DFT results

1. F on O's site in amorphous Ga-Zn oxide (Ga:Zn = 2:1), at an O site originally bonded to Ga at 1.80 Å, Ga at 1.84 Å, Zn at 2.13 Å: HSE06 (relaxed in HSE06) (remark: a learned potential made the glass; not checked against measurements; one site in one model; the ion has left its site, so it's more like an interstitial near a neutral vacancy) transition level below conduction band (+1/-1) -0.12 eV
2. substitutional nitrogen impurity (N_O) in amorphous In-Ga-Zn-O of composition In:Ga:Zn = 2:1:3, at an O site originally bonded to Ga at 1.86 Å, Zn at 1.95 Å, Ga at 1.95 Å: HISS (remark: a learned potential made the glass; not checked against measurements, and a related check on crystals missed; a single hole may be bound too weakly; one site in one model) transition level below conduction band (+1/0) 0.81 eV, transition level below conduction band (0/-1) 1.29 eV, transition level above valence band (+1/0) 2.31 eV, transition level above valence band (0/-1) 1.83 eV
3. O-site N dopant in low-density a-InGaZnO4 (4.75 g/cc), O site with d(O–Ga) = 1.83 Å, d(O–Zn) = 2.00 Å, d(O–In) = 2.06 Å in the defect-free cell: DD-PBE0 (remark: a learned potential made the glass; not checked against measurements, and a related check on crystals missed; one site in one model) transition level below conduction band (+1/-1) 1.57 eV, transition level above valence band (+1/-1) 2.65 eV
4. interstitial H in amorphous In-Zn oxide (In:Zn = 2:1), mean over samples: DD-PBE0 (remark: a learned potential made the glass; not checked against measurements) transition level below conduction band (+1/-1, between each charge's most stable site, counting only the hydride at -1) -0.99 eV
5. oxygen vacancy in amorphous In–Ga–Zn–O (In:Ga:Zn = 3:1:1), simulation cell of 168 atoms, sample ID 6: HSE06 (relaxed in HSE06) (remark: a learned potential made the glass; not checked against measurements; the RPA puts such levels lower in energy) transition level below conduction band (+2/0, between each charge's most stable site) -0.33 eV
6. O at an interstitial site in amorphous In-Ga-Zn oxide (In:Ga:Zn = 1:1:4 at. ratio), at a site where it rests at charge 0 as a peroxide ion, with O bonded to Zn at 2.02 Å, Zn at 2.06 Å, In at 2.62 Å, and O bonded to Zn at 2.03 Å, Zn at 2.05 Å, Zn at 2.10 Å: DD-PBE0 (remark: a learned potential made the glass; not checked against measurements, and a related check on crystals missed; one site in one model) transition level below conduction band (0/-2) 1.08 eV, transition level above valence band (0/-2) 2.21 eV
7. interstitial hydrogen in amorphous indium gallium oxide (In:Ga = 1:5), per-site values, averaged: HSE06 (remark: a learned potential made the glass; not checked against measurements; the RPA puts such levels lower in energy; some of its traps are shallow in r2SCAN, and may ionise in a larger cell) transition level below conduction band (+1/-1) -0.36 eV, transition level below conduction band (+1/-1, after any downhill hop at each charge) -0.38 eV
8. substitutional nitrogen impurity (N_O) in amorphous In-Ga-Zn-O of composition In:Ga:Zn = 1:1:2, where the host O had bonds of 1.90, 2.08, 2.09 and 2.25 Å to Ga, Zn, In and Zn, respectively: r²SCAN (remark: a learned potential made the glass; not checked against measurements, and a related check on crystals missed; the RPA puts such levels lower in energy; one site in one model) transition level below conduction band (+1/-1) 1.29 eV
9. H at an interstitial site in amorphous In-Ga-Zn oxide (In:Ga:Zn = 2:1:1 at. ratio), mean over samples: r²SCAN (remark: a learned potential made the glass; not checked against measurements; the RPA puts such levels lower in energy; some of its traps are shallow in r2SCAN, and may ionise in a larger cell) transition level below conduction band (+1/-1, between each charge's most stable site) -0.86 eV
10. substitutional chlorine impurity (Cl_O) in amorphous In-Ga-Zn-O of composition In:Ga:Zn = 1:2:1, at an O site originally bonded to Ga at 1.84 Å, Zn at 1.88 Å, Ga at 1.88 Å: HSE06 (relaxed in HSE06) (remark: a learned potential made the glass; not checked against measurements; one site in one model; may include the glass's own relaxation; the ion has left its site, so it's more like an interstitial near a neutral vacancy; includes a lasting rearrangement of the glass) transition level below conduction band (+1/-1) -0.83 eV
11. substitutional Cr on the B site (Cr_B) in freestanding monolayer h-BN: HSE06 (remark: the conduction band edge is a weakly bound state; such values missed their lab check) transition level below conduction band (+1/0) 5.88 eV, transition level below conduction band (0/-1) 0.83 eV
12. self-trapped holes (a peroxide at charge +2) in amorphous In-Zn oxide (In:Zn = 1:1), on atoms within a few Å of an O site at the top of the valence band, originally bonded to Zn at 1.97 Å, Zn at 2.05 Å, In at 2.15 Å, In at 2.19 Å: HISS (remark: a learned potential made the glass; not checked against measurements, and a related check on crystals missed; a single hole may be bound too weakly; one site in one model; includes a lasting rearrangement of the glass; a lower form of another sort isn't counted) transition level below conduction band (+2/+1) 0.82 eV, transition level below conduction band (+1/0) 2.05 eV, transition level above valence band (+2/+1) 2.15 eV, transition level above valence band (+1/0) 0.92 eV